First-principles data

| compound | case | functional | remark | result |
|---|---|---|---|---|
| InP | O–Cd defect pair (O(P)–Cd(In)), charge 0, atom: Cd with 3 P at 2.54 Å and 1 O at 2.69 Å, part of the defect | HSE06 ΔSCF on r2SCAN geometries | such values missed their lab check, which had only other elements; HSE06 may give another structure; one k-point can split like atoms by about 0.3 eV | Cd 3d BE shift referenced to the cadmium-on-indium defect with charge -1 0.77 eV |
| CdTe | Sc at the Cd position (Sc(Cd)), charge +1, atom: Cd with 4 Te at 2.82 to 2.90 Å, 4.7 Å from the defect | HSE06 ΔSCF on r2SCAN geometries | such values missed their lab check, which had only other elements | Cd 3d XPS chemical shift relative to the defect-free host 0.31 eV |